DFT results

Within r2SCAN+rVV10, TlGaSe2 in C2/c is found to have a density of 6.36 g/cc and a cohesive energy of 3.32 eV atom⁻¹. In experiments on TlGaSe2 (TlSe type, high-pressure form II, I4/mcm), the density is 6.72 g/cm³ (directly measured density).